Computed values

Formula & Symmetry & System & Method & Substitution energy E$_{sub}$ [eV] \\
\hline
Ge$_2$SiTi$_3$Zr$_3$ & P31m, no. 157 & Sb$_{\mathrm{Ge}}$, 1 of 12 replaced & DFT-PBEsol & 0.16 \\